BaMg6Al2 (space group P4/mmm) by vdW-DF-cx => E_form -0.12 eV per atom
Ta4AuC2S (space group P-6m2) by MACE-MPA-0 (machine-learned potential) (remark: doubtful: it relaxed to a cell whose proportions differ from the given one's by over 8%) => E_form -0.61 eV per atom
ZrTi2SSe5 (space group P3m1) by HSE (remark: doubtful: it includes the strain energy of another functional's geometry) => E_form -1.39 eV per atom
Sc2Te (space group P63/mmc) by r²SCAN => E_form -0.73 eV per atom
YNi4Si (space group Cmmm) by PET-OMat-S (machine-learned potential) => E_form -0.61 eV per atom
BaP (space group P-6m2) by RPA@r2SCAN => E_form -1.12 eV per atom
SrAgPd2Ga (space group I-4m2) by HSE => E_form -0.53 eV per atom
Sc2O2S (space group P-3m1) by GGA-PBEsol => E_form -3.15 eV per atom [experiment: Sc2O2S (hexagonal, P63/mmc): formation enthalpy = -1828 kJ/mol (298 K)]
BaSrMgAs2 (space group Cm) by GGA-PBEsol => E_form -1.06 eV per atom
FeWB4 (space group Immm) by r²SCAN (remark: doubtful) => E_form -0.06 eV per atom
Hf2RhCu (space group P4/mmm) by r²SCAN => E_form -0.49 eV per atom
TaW2Ti2 (space group I4/mmm) by MACE-MPA-0 (machine-learned potential) => E_form 0.01 eV per atom
AuAgIn4 (space group P4/mmm) by LAK (remark: doubtful: it includes the strain energy of another functional's geometry) => E_form -0.11 eV per atom
ZrTaAg (space group P4/nmm) by PET-OMAD-S (machine-learned potential) => E_form -0.08 eV per atom
SrMg2Bi2 (space group I4/mmm) by HSE => E_form -0.63 eV per atom
Ba2CdBiAs (space group Cmc21) by WC => E_form -0.87 eV per atom
MnFeB2 (space group Amm2) by GGA-PBEsol => E_form -0.51 eV per atom
ordered VMo0.25W0.75 (space group Fmmm) by GGA-PBEsol => E_form -0.08 eV per atom
WC (space group Cmcm) by r²SCAN => E_form 0.34 eV per atom [experiment: WC (hexagonal, P-6m2): formation enthalpy = -38.1 kJ/mol (298 K, error above 10%)]
Ta3WCo2 (space group Fmm2) by GGA-PBEsol => E_form -0.21 eV per atom
Fr2Ga2Sb2O (space group C2/m) by GGA-PBEsol => E_form -0.71 eV per atom
ordered Rb0.5K0.5Cl (space group Fm-3m) by r²SCAN => E_form -2.19 eV per atom
InGaAlN3 (space group Cm) by r²SCAN => E_form -0.75 eV per atom
InGa2B2P5 (space group R3m) by r2SCAN+D3(BJ) (remark: doubtful: it includes the strain energy of another functional's geometry) => E_form -0.14 eV per atom
ScPdP (space group F-43m) by mBEEF => E_form -1.10 eV per atom
Sr3Ca5N4Se (space group Cm) by PET-OMat-S (machine-learned potential) => E_form -0.87 eV per atom
ScCuSi (space group P-62m) by GGA-PBEsol => E_form -0.73 eV per atom
Hg3Se2Te (space group C222) by GGA-PBEsol => E_form -0.18 eV per atom
InB4PSb4 (space group I-4) by r²SCAN => E_form 0.29 eV per atom
BaSrS2O8 (space group P-3m1) by MACE-MPA-0 (machine-learned potential) => E_form -2.38 eV per atom
ordered Cd0.5Zn0.5PbBi2 (space group I-4) by GGA-PBEsol => E_form 0.20 eV per atom
ordered In0.4Ga0.4Al0.2Sb (space group Imm2) by GGA-PBEsol => E_form -0.09 eV per atom